Computed values

HSE06 run on orthorhombic Nb₄Pt in Fmmm, orthorhombic finished: volume = 17.2 Å³ per atom
rev-vdW-DF2 run on orthorhombic ZnPd₂Al₄ in Cmmm, orthorhombic finished: volume = 15.7 Å³ per atom